Task: estimate the r²SCAN+rVV10 on rescaled rev-vdW-DF2 geometries result for substitutional Pd at a lattice site 2.0 Å below the ferromagnetic Ni(111) surface (remark: the same calculation in rev-vdW-DF2 missed its lab check on pure metals).
Answer: substitution energy (Pd taken from solid Pd, Ni returned to ferromagnetic solid Ni) 0.36 eV and segregation energy (from the like site 4.0 Å deep, negative if this site is favored) 0.09 eV

Q: What does r²SCAN+rVV10 on rescaled rev-vdW-DF2 geometries give for substitutional Cu at the Si site 2.6 Å below the Si/Ti-terminated Ti5Si3(0001) surface (remark: the same calculation in rev-vdW-DF2 missed its lab check on pure metals; the slab may have a lower magnetic state)?
A: The substitution energy (Cu taken from solid Cu, Si returned to solid Si) is 2.00 eV and the segregation energy (from the like site 5.1 Å deep, negative if this site is favored) is -0.21 eV.